DFT results

## gadolinium-doped wurtzite AlN (8.33% of cation sites), (0001) film, biaxial strain ε = -1%, one quasi-random cation arrangement in an Al44Gd4N48 cell
r2SCAN+rVV10 results
density: 3.985 g/cm³
effective polar phonon frequency (perpendicular to c): 646 cm-1
effective polar phonon frequency (along c): 580 cm-1

## rutile TiO2 (P42/mnm), interstitial Pt
r2SCAN with HSE06 band edges results
remark: a lower state may be missing; spin-orbit coupling matters here, and is left out; less sure for a partly filled d or f shell; the host's gap is unsure
transition level above valence band (+4/+2): 2.29 eV
transition level below conduction band (+4/+2): 1.08 eV

## gas-phase dissociation AcOnBu⁻ (in loosely held pieces) → CH3CH2CH2CHOC(O)CH3 + H⁻, parent molecule: butyl acetate
ωB97M-V//ωB97X-D3(BJ) results
remark: not checked against measurements; the ion is at best metastable
dissociation energy at 0 K: 3.12 eV

## the gas-phase ion-pair formation e⁻ + SbCl2(NCO) → SbCl(NCO)⁺ + Cl⁻ + e⁻
CCSD(T)//ωB97X-D3(BJ) results
remark: not checked against measurements
thermochemical threshold energy at 0 K: 7.97 eV

## Sc(CH3CH(CH2)CH3)I2* → ScI2* + CH3CH(CH2)CH3* on the Al/Sc-terminated Al3Sc(111) surface
optB88-vdW//rev-vdW-DF2 results
remark: the same calculation in rev-vdW-DF2 missed its lab check; the saddle is mainly another motion than the bond's breaking
activation barrier from the adsorbed reactant: 0.69 eV

## gaseous GaOBr, name: bromooxogallium
r2SCAN-D4//ωB97X-D3(BJ) results
remark: not checked against measurements
vertical ionization energy: 10.11 eV
adiabatic ionization energy: 9.90 eV
vertical electron affinity: 0.90 eV
adiabatic electron affinity: 1.93 eV
anion vertical detachment energy: 3.00 eV

## the transition state of the gas-phase reaction Hf(CH3O)(MeCp)2(CH3) + HOSiH2OSiH2OH → Hf(OSiH2OSiH2OH)(CH3O)(MeCp)2 + CH4, singlet path; second reactant: a molecular model of a pair of neighbouring silanols; surface modeled: silica
ωB97X-D3(BJ) results
H-C distance (forming bond): 1.56 Å
H-C Mayer bond order (forming bond): 0.28

## 3C-SiC (F-43m) with Sb on 6.25% of the Si sites (3.0×10²¹ cm⁻³), periodic array of neutral dopants, at the undoped r2SCAN lattice, no spin-orbit coupling
LAK on r2SCAN geometries results
remark: not checked against measurements
Fermi level above the conduction band edge: 0.930 eV

## gaseous WOCl2, name: dichlorooxotungsten
ωB97M-V//ωB97X-D3(BJ) results
W 5d share of the extra electron's orbital in the relaxed anion: 66 %
W 6s share of the extra electron's orbital in the relaxed anion: 32 %
root-mean-square radius of the extra electron's orbital in the relaxed anion: 1.6 Å

## the gas-phase dissociative ionization e⁻ + AlF3(OMe2) → AlF2(OMe2)⁺ + F + 2 e⁻
CCSD(T)//ωB97X-D3(BJ) results
remark: not checked against measurements
thermochemical threshold energy at 0 K: 13.18 eV

## bare RuAl(110), C atom (in C2H6Si; bonded to 3 H and Si; one of 2 alike) of reacted SiMe3Cl (split into C2H6Si (on Ru), CH3 (on Ru) and Cl (on Al and Ru)), coverage 1.00 per nm²
RPBE ΔSCF on r2SCAN+rVV10 geometries results
remark: its lab check passed, but had no case like this; other products may be lower
core-level C 1s binding energy (from the Fermi level, calibrated to one measured line): 283.54 eV

## Al(CH3)F2(a) → Al(CH3)F(a) + F(a) on the Mo(111) facet
harmonic transition-state theory on r2SCAN+rVV10//rev-vdW-DF2 results
remark: the same calculation in rev-vdW-DF2 missed its lab check on barriers
log10 of the forward rate constant in s⁻¹ (200 °C): 3.0
log10 of the forward rate constant in s⁻¹ (300 °C): 4.8
log10 of the forward rate constant in s⁻¹ (400 °C): 6.0
log10 of the backward rate constant in s⁻¹ (300 °C, per site at unit coverages): 10.3
log10 of the reaction probability per collision from the gas (300 °C): 0.0

## hexagonal elemental ruthenium (P63/mmc, No. 194), Ti_Ru at a basal <a>-type edge dislocation, Burgers vector b = 1/3⟨11-20⟩, dislocation line ∥ ⟨1-100⟩, glide plane (0001), defect spacing along the line 9.3 Å
RPBE on PBEsol geometries results
remark: the same calculation in r2SCAN missed its lab check in other metals
binding energy to the dislocation (positive if they attract): 1.09 eV

## magnesium monoxide, nitrogen atom occupying an oxygen lattice site (N_{O}), N_defect = 1e20 cm^-3, charge state -1, free-carrier scattering omitted
PBEsol (partly with r2SCAN force constants) + T-matrix and Boltzmann transport results
remark: the same calculation in r2SCAN missed its lab check on dopants that give free carriers; the defect's scattering is probably a little low
mean phonon-defect scattering rate from the force-constant change alone (2 THz): 0.0083 ns⁻¹
mean phonon-defect scattering rate from the force-constant change alone (3 THz): 0.13 ns⁻¹
mean phonon-defect scattering rate from the force-constant change alone (4 THz): 0.76 ns⁻¹
mean phonon-defect scattering rate from the force-constant change alone (6 THz): 7.3 ns⁻¹
mean phonon-defect scattering rate from the force-constant change alone (8 THz): 35 ns⁻¹
mean phonon-defect scattering rate from the force-constant change alone (12 THz): 74 ns⁻¹

## clean TiN(100), reaction MoO2Cl2 → MoO2Cl2* (between the inhibitors) at a full inhibitor layer of pivalic acid (bound by tBuCOOH → C5H9O2* + ½ H2; 3.9 per nm²), less one molecule per cell,, 1.78 nm² periodic slab, gas held at 10 Pa
transition-state theory on optB88-vdW//r2SCAN+rVV10 results
remark: not checked against measurements; from a constrained structure, not a true saddle; the adsorbed precursor is ionized, so this holds only at about one per cell; the top may be a constrained point on the way into the layer; with estimated vibrations
log10 of the net rate per site in s⁻¹, ignoring competing reactions (250 °C): 0.7
log10 of the net rate per site in s⁻¹, ignoring competing reactions (400 °C): 0.2
log10 of the net rate per site in s⁻¹, ignoring competing reactions (550 °C): -0.2

## amorphous In-Zn oxide (In:Zn = 1:5), O atom (bonded to 2 In and 3 Zn at 1.95 to 2.52 Å), defect-free, quenched sample 1
r2SCAN with semicore states results
remark: such values missed their lab check; a learned potential made the glass
quadrupole coupling C_Q of ¹⁷O: -1.69 MHz